Simulation summary

1. Pb2BiTaO6 (Pmm2): vdW-DF-cx cell volume per atom 16.9 A^3/atom